Simulation summary

* W2N (P63/mmc), neutral N vacancy, 24-atom cell: r2SCAN+SOC mean density of states in a window of roughly ±0.4 eV centred on EF 0.590 states/eV per atom
* cubic SrCdNi6O8 (Pm-3): AM05 mean density of states in a window of roughly ±0.4 eV centred on EF 0.512 states/eV per atom
* hexagonal Ta3GaC2 (P63/mmc), neutral Ta vacancy (3-fold site), 48-atom cell: HISS mean density of states in a window of roughly ±0.4 eV centred on EF 0.180 states/eV per atom
* C15 NbCr2: BEEF-vdW mean density of states in a window of roughly ±0.4 eV centred on EF 1.172 states/eV per atom